First-principles data

the NaRhBi (001) surface in Pnma was studied in r2SCAN+rVV10, where its surface energy equals 0.79 J m-2.